DFT results

formula	space group	functional	result	experiment
rhombohedral zirconium niobium nitride ZrNb2N3	R32	MS2	density of states within about 0.4 eV of the Fermi level 0.328 states/eV per atom	-
cubic perovskite strontium ferrate(IV)	Pm-3m	v2-sregTM	density of states within about 0.4 eV of the Fermi level 0.236 states/eV per atom; spin polarisation near the Fermi level -29.90 %; largest spin moment on one atom 2.958 μB	ordered moment = 2.7 μB (perovskite, for Fe, 77 K, helical spin structure)